| Compound | System | Functional | Remark | Adsorbate C–C bond length [angstrom] | Al–I bond length in the adsorbate [angstrom] |
|---|---|---|---|---|---|
| Al(Me-amd)I adsorbed on Al-terminated NiAl(100) | Me-amd: N,N'-dimethylacetamidinate | rev-vdW-DF2 | some starts fell apart, so it may be short-lived | 1.52 | 2.54 |